Computed values

compound, case, functional, remark, result
perovskite BaZrO3 with 1 In_Zr and 1 Nb_Zr substitutions in 8 formula units, "most stable configuration found, fully relaxed (zero stress), space group P-1, a ≤ b ≤ c in pseudocubic setting, single domain, clamped, 0 K", r2SCAN+rVV10 with PBEsol's Born charges and ε∞, this method missed its lab check; its symmetry isn't settled, avg. static dielectric constant κ 62.0; a-axis static dielectric constant 71.1; static dielectric constant along b 70.3; static relative permittivity along the c axis 44.5
anatase cell of 16 TiO2 units with 2 Y and 1 W occupying Ti positions, "most stable configuration found, cell and ions fully relaxed, P1 symmetry, ideal anatase axes (a ≤ b), single-domain response at fixed strain, T = 0 K", r2SCAN+rVV10 with PBEsol's Born charges and ε∞, "this method missed its lab check; the cell is polar, so this may be a frozen ferroelectric's response", avg. static dielectric constant κ 38.6; a-axis static dielectric constant 45.0; static dielectric constant along b 48.3; static relative permittivity along the c axis 22.3
"tetragonal (P42/nmc) phase of HfO2 doped with La on 12.5% of cation sites, with 3.12% of the O sites vacant for charge compensation", "epitaxially strained to the (001) plane of the polar phase at +2% biaxial strain, in its own lowest-energy orientation, single Hf28La4O62 SQS", LDA, "the same calculation in r2SCAN+rVV10 missed its lab check; the tetragonal cell is distorted, and is tetragonal only on average", "orientationally averaged static dielectric constant, clamped cell 27.4; static κ normal to the film at fixed strain, in-plane fourfold axis 30.3; lowest principal static dielectric constant at constant strain 22.8; intermediate principal value of the clamped static dielectric tensor 28.2; largest eigenvalue of the static dielectric tensor at fixed strain 31.1"
a (001) superlattice of perovskite SrTiO3 and SrHfO3, "1 and 3 cation planes in turn, stress-free, space group Pc, pseudocubic axes a ≤ b, single domain at 0 K and fixed strain", PBEsol, "not checked against measurements; the cell is polar, so this may be a frozen ferroelectric's response; omits the quantum motion that keeps real SrTiO3 non-polar", avg. static dielectric constant κ 34.9; zero-frequency relative permittivity along the layer normal 39.8; a-axis static dielectric constant 32.5; static dielectric constant along b 32.5; static relative permittivity along the c axis 39.8
monoclinic (P21/c) ZrO2 with Ho on 18.8% of the cation sites and compensating vacancies on 4.69% of the O sites, "stress-free, one quasi-random Zr26Ho6O61 cell", r2SCAN+rVV10, -, "orientationally averaged static dielectric constant, clamped cell 18.7; lowest principal static dielectric constant at constant strain 16.5; intermediate principal value of the clamped static dielectric tensor 19.2; largest eigenvalue of the static dielectric tensor at fixed strain 20.4"
(100) TiO2/SiO2 SL (anatase), "2 and 2 cation planes in turn, stress-free, space group P2/m, the ideal anatase cell's axes, single domain at 0 K and fixed strain", LDA, the same calculation in r2SCAN+rVV10 missed its lab check, avg. static dielectric constant κ 15.8; zero-frequency relative permittivity along the layer normal 11.7; a-axis static dielectric constant 11.7; static dielectric constant along b 21.8; static relative permittivity along the c axis 14.1
t-phase HfO2 (space group P42/nmc) with 12.5 cation% La and 6.25 cation% Mo, "relaxed lattice parameters and positions (zero stress), one Hf26La4Mo2O64 SQS, no configurational averaging", PBEsol, "the same calculation in r2SCAN+rVV10 missed its lab check; the tetragonal cell is distorted, and is tetragonal only on average", "orientationally averaged static dielectric constant, clamped cell 34.4; lowest principal static dielectric constant at constant strain 25.1; intermediate principal value of the clamped static dielectric tensor 34.0; largest eigenvalue of the static dielectric tensor at fixed strain 44.1"
P21/c monoclinic phase of Hf0.5Zr0.5O2 with Mg dopants at 6.25% of cation sites and charge-neutralizing O vacancies at 3.12% of sites, "epitaxially strained to the (111) plane of the polar phase at -2% biaxial strain, in its own lowest-energy orientation, single Hf15Zr15Mg2O62 SQS", r2SCAN+rVV10, not checked against measurements; the monoclinic phase is strongly distorted, "orientationally averaged static dielectric constant, clamped cell 21.7; static relative permittivity perpendicular to the film, strain fixed, long axis ~55° and twofold axis ~55° from the normal, normal in its acute angle 21.1; one third of the trace of the optical dielectric tensor 4.62; lowest principal static dielectric constant at constant strain 16.9; intermediate principal value of the clamped static dielectric tensor 21.1; largest eigenvalue of the static dielectric tensor at fixed strain 27.0"
"P42/nmc tetragonal Hf0.5Zr0.5O2:(Y,F), Y on 3.12% of cation sites, F on 1.56% of anion sites", "relaxed lattice parameters and positions (zero stress), one Zr16Hf15YO63F SQS, no configurational averaging", LDA, the same calculation in r2SCAN+rVV10 missed its lab check; functionals disagree widely, "orientationally averaged static dielectric constant, clamped cell 45.9; lowest principal static dielectric constant at constant strain 19.6; intermediate principal value of the clamped static dielectric tensor 57.8; largest eigenvalue of the static dielectric tensor at fixed strain 60.3"
tetragonal (P42/nmc) HfO2 with La on 6.25% of the cation sites and W on 3.12% of the cation sites, "stress-free, one quasi-random Hf29La2WO64 cell", LDA, "the same calculation in r2SCAN+rVV10 missed its lab check; the tetragonal cell is distorted, and is tetragonal only on average", "orientationally averaged static dielectric constant, clamped cell 29.7; lowest principal static dielectric constant at constant strain 27.3; intermediate principal value of the clamped static dielectric tensor 28.4; largest eigenvalue of the static dielectric tensor at fixed strain 33.5"
polar orthorhombic (Pca21) ZrO2 with Ca on 6.25% of the cation sites and Nb on 12.5% of the cation sites, "relaxed lattice parameters and positions (zero stress), one Zr26Nb4Ca2O64 SQS, no configurational averaging", PBEsol, -, "orientationally averaged static dielectric constant, clamped cell 29.5; long-axis (a) static dielectric constant, strain-clamped 24.2; strain-clamped static dielectric constant εbb 34.3; εcc(0) at fixed strain, c being the polar axis 30.0"
anatase cell of 16 TiO2 units with 1 In and 1 P occupying Ti positions, "lowest-energy configuration located, no residual stress, space group Pm, ideal anatase a ≤ b, single domain, 0 K, constant-strain (clamped) conditions", r2SCAN+rVV10 with PBEsol's Born charges and ε∞, "this method missed its lab check; the cell is polar, so this may be a frozen ferroelectric's response", avg. static dielectric constant κ 56.7; a-axis static dielectric constant 86.5; static dielectric constant along b 60.3; static relative permittivity along the c axis 23.2
"P42/nmc tetragonal Hf0.5Zr0.5O2:(Sc,Cl), Sc on 6.25% of cation sites, Cl on 3.12% of anion sites", "relaxed lattice parameters and positions (zero stress), one Hf15Zr15Sc2O62Cl2 SQS, no configurational averaging", LDA, "the same calculation in r2SCAN+rVV10 missed its lab check; the tetragonal cell is distorted, and is tetragonal only on average", "orientationally averaged static dielectric constant, clamped cell 30.6; lowest principal static dielectric constant at constant strain 21.4; intermediate principal value of the clamped static dielectric tensor 33.2; largest eigenvalue of the static dielectric tensor at fixed strain 37.1"
rutile TiO2 with 2 Al for Ti and 1 Mo for Ti in 16 formula units, "lowest arrangement found, stress-free, space group Cm, the ideal rutile cell's axes a ≤ b, single domain at 0 K and fixed strain", r2SCAN+rVV10 with PBEsol's Born charges and ε∞, "this method missed its lab check; functionals disagree on whether it's polar; the cell is polar, so this may be a frozen ferroelectric's response; undoped rutile TiO2 comes out much too soft", avg. static dielectric constant κ 201; a-axis static dielectric constant 207; static dielectric constant along b 207; static relative permittivity along the c axis 189
a (111) superlattice of perovskite CaTiO3 and CaZrO3, "1 and 1 cation planes in turn, stress-free, space group P21/c, pseudocubic axes a ≤ b ≤ c, single domain at 0 K and fixed strain", r2SCAN+rVV10 with PBEsol's Born charges and ε∞, this method missed its lab check; r2SCAN+rVV10 overestimates undoped CaTiO3's permittivity, avg. static dielectric constant κ 56.2; zero-frequency relative permittivity along the layer normal 54.7; a-axis static dielectric constant 62.1; static dielectric constant along b 53.2; static relative permittivity along the c axis 53.2
perovskite-type BaTiO3 in which strontium replaces 1 of the barium atoms and zirconium replaces 1 of the titanium atoms in 8 formula units, "one SQS supercell relaxed to zero stress, R3m symmetry, apc ≤ bpc ≤ cpc, monodomain, fixed-strain response at T = 0 K", PBEsol, "the same calculation in r2SCAN+rVV10 missed its lab check; the cell is polar, so this may be a frozen ferroelectric's response", avg. static dielectric constant κ 48.0; a-axis static dielectric constant 48.0; static dielectric constant along b 48.0; static relative permittivity along the c axis 48.0
t-phase HfO2 (space group P42/nmc) with 6.25 cation% Mg and 12.5 cation% Nb, "relaxed lattice parameters and positions (zero stress), one Hf26Nb4Mg2O64 SQS, no configurational averaging", PBEsol, "the same calculation in r2SCAN+rVV10 missed its lab check; the tetragonal cell is distorted, and is tetragonal only on average; the cell is held, and may deform if free", "orientationally averaged static dielectric constant, clamped cell 44.2; lowest principal static dielectric constant at constant strain 19.9; intermediate principal value of the clamped static dielectric tensor 55.4; largest eigenvalue of the static dielectric tensor at fixed strain 57.4"
rutile-structured TiO2 with Ti-site co-substitution of 2 In and 1 W per 16-f.u. supercell, "lowest in energy of the configurations sampled, zero-stress P1 structure, undistorted rutile axes a ≤ b, monodomain at 0 K with strain held fixed", r2SCAN+rVV10 with PBEsol's Born charges and ε∞, this method missed its lab check; the rutile cell can't hold a distortion that may lower it; undoped rutile TiO2 comes out much too soft, avg. static dielectric constant κ 133; a-axis static dielectric constant 94.7; static dielectric constant along b 97.5; static relative permittivity along the c axis 207
rutile-structured TiO2 with Ti-site co-substitution of 2 La and 1 W per 16-f.u. supercell, "lowest in energy of the configurations sampled, zero-stress P1 structure, undistorted rutile axes a ≤ b, monodomain at 0 K with strain held fixed", LDA, "the same calculation in r2SCAN+rVV10 missed its lab check; the rutile cell is partly reconstructed; the rutile cell can't hold a distortion that may lower it; the cell is polar, so this may be a frozen ferroelectric's response; undoped rutile TiO2 comes out much too soft", avg. static dielectric constant κ 52.2; a-axis static dielectric constant 53.7; static dielectric constant along b 49.1; static relative permittivity along the c axis 53.9
polar orthorhombic (Pca21) Hf0.5Zr0.5O2 with Al on 12.5% of the cation sites and Mo on 6.25% of the cation sites, "relaxed lattice parameters and positions (zero stress), one Hf13Zr13Al4Mo2O64 SQS, no configurational averaging", r2SCAN+rVV10, -, "orientationally averaged static dielectric constant, clamped cell 26.5; long-axis (a) static dielectric constant, strain-clamped 19.6; strain-clamped static dielectric constant εbb 29.3; εcc(0) at fixed strain, c being the polar axis 30.5"
"Sr4Ti3O10:Pb (Ruddlesden-Popper structure, 1 Pb in place of Sr per 2 f.u.)", "stress-free, space group P1, the ideal Ruddlesden-Popper cell's axes a ≤ b, single domain at 0 K and fixed strain", r2SCAN+rVV10 with PBEsol's Born charges and ε∞, "this method missed its lab check; functionals disagree over twofold along one direction; the cell is polar, so this may be a frozen ferroelectric's response", avg. static dielectric constant κ 193; a-axis static dielectric constant 312; static dielectric constant along b 207; static relative permittivity along the c axis 58.8
"P42/nmc tetragonal ZrO2:(V,N), V on 6.25% of cation sites, N on 3.12% of anion sites", "relaxed lattice parameters and positions (zero stress), one Zr30V2O62N2 SQS, no configurational averaging", PBEsol, the same calculation in r2SCAN+rVV10 missed its lab check, "orientationally averaged static dielectric constant, clamped cell 49.6; lowest principal static dielectric constant at constant strain 21.6; intermediate principal value of the clamped static dielectric tensor 57.9; largest eigenvalue of the static dielectric tensor at fixed strain 69.4"
polar orthorhombic (Pca21) ZrO2 with La on 3.12% of the cation sites and V on 3.12% of the cation sites, "relaxed lattice parameters and positions (zero stress), one Zr30LaVO64 SQS, no configurational averaging", HSE06, -, "orientationally averaged static dielectric constant, clamped cell 28.1; long-axis (a) static dielectric constant, strain-clamped 21.9; strain-clamped static dielectric constant εbb 31.4; εcc(0) at fixed strain, c being the polar axis 31.0"
"rutile-structured TiO2 with Gd-for-Ti and F-for-O substitutions (1 and 1, respectively, per 16-f.u. supercell)", "Cm symmetry, lowest in energy of the configurations tested, zero-stress cell, axes as in ideal rutile (a ≤ b), single domain at constant strain and 0 K", PBEsol, "the same calculation in r2SCAN+rVV10 missed its lab check; the rutile cell can't hold a distortion that may lower it; the cell is polar, so this may be a frozen ferroelectric's response; undoped rutile TiO2 comes out much too soft", avg. static dielectric constant κ 181; a-axis static dielectric constant 143; static dielectric constant along b 138; static relative permittivity along the c axis 260
perovskite BaTiO3 with 1 Bi for Ba and 1 Li for Ba in 8 formula units, "lowest arrangement found, stress-free, space group P4mm, pseudocubic axes a ≤ b ≤ c, single domain at 0 K and fixed strain", PBEsol, "the same calculation in r2SCAN+rVV10 missed its lab check; the cell is polar, so this may be a frozen ferroelectric's response", avg. static dielectric constant κ 115; a-axis static dielectric constant 163; static dielectric constant along b 163; static relative permittivity along the c axis 19.1
polar orthorhombic (Pca21) HfO2 with Ba on 3.12% of the cation sites and Mo on 3.12% of the cation sites, "stress-free, one quasi-random Hf30BaMoO64 cell", r2SCAN, -, "orientationally averaged static dielectric constant, clamped cell 24.9; long-axis (a) static dielectric constant, strain-clamped 21.2; strain-clamped static dielectric constant εbb 27.4; εcc(0) at fixed strain, c being the polar axis 26.0"
perovskite-type SrZrO3 with 2 Sc on the Zr sublattice and 1 vacancy on the O sublattice per 8 formula units, "stress-free Pm cell, most stable ordering found, pseudocubic frame with a ≤ b ≤ c, single-domain state at 0 K, strain held fixed", PBEsol, "the same calculation in r2SCAN+rVV10 missed its lab check; the cell is polar, so this may be a frozen ferroelectric's response", avg. static dielectric constant κ 31.5; a-axis static dielectric constant 35.1; static dielectric constant along b 30.0; static relative permittivity along the c axis 29.5
polar orthorhombic (Pca21) HfO2 with Sr on 3.12% of the cation sites and Mo on 3.12% of the cation sites, "relaxed lattice parameters and positions (zero stress), one Hf30SrMoO64 SQS, no configurational averaging", HSE06, -, "orientationally averaged static dielectric constant, clamped cell 23.3; long-axis (a) static dielectric constant, strain-clamped 19.6; strain-clamped static dielectric constant εbb 25.0; εcc(0) at fixed strain, c being the polar axis 25.3"
"polar orthorhombic Hf0.5Zr0.5O2 (S.G. 29, Pca21), 3.12% O site vacancies, uncompensated", "film orientation (001), -2% biaxial strain, Hf16Zr16O62 simulation cell, one quasi-random structure", LDA, not checked against measurements, "orientationally averaged static dielectric constant, clamped cell 21.7; κ along the surface normal of the film (static, fixed strain) 22.5; one third of the trace of the optical dielectric tensor 5.83; long-axis (a) static dielectric constant, strain-clamped 19.3; strain-clamped static dielectric constant εbb 23.2; εcc(0) at fixed strain, c being the polar axis 22.5"
monoclinic (P21/c) ZrO2 with Y on 3.12% of the cation sites and H on 1.56% of the anion sites, "stress-free, one quasi-random Zr31YO63H cell", PBEsol, -, "orientationally averaged static dielectric constant, clamped cell 20.3; lowest principal static dielectric constant at constant strain 16.7; intermediate principal value of the clamped static dielectric tensor 21.2; largest eigenvalue of the static dielectric tensor at fixed strain 22.9"
K/Ta co-doped perovskite BaTiO3 (4 K_Ba + 4 Ta_Ti per 8 f.u.), "one SQS, stress-free, space group Cc, pseudocubic axes a ≤ b ≤ c, single domain at 0 K and fixed strain", LDA, "the same calculation in r2SCAN+rVV10 missed its lab check; the cell is polar, so this may be a frozen ferroelectric's response", avg. static dielectric constant κ 85.7; a-axis static dielectric constant 107; static dielectric constant along b 75.0; static relative permittivity along the c axis 75.0
"cation–anion codoped Pca2₁ Hf0.5Zr0.5O2 (La on 3.12% of cation sites, H on 1.56% of anion sites)", "relaxed lattice parameters and positions (zero stress), one Zr16Hf15LaO63H SQS, no configurational averaging", LDA, -, "orientationally averaged static dielectric constant, clamped cell 23.0; long-axis (a) static dielectric constant, strain-clamped 20.2; strain-clamped static dielectric constant εbb 25.0; εcc(0) at fixed strain, c being the polar axis 23.7"